First-principles data

HSE12s run on triclinic intermetallic TiCuAl2 [P1] finished: D(E) averaged from about 0.4 eV below to about 0.4 eV above EF = 0.516 states/eV per atom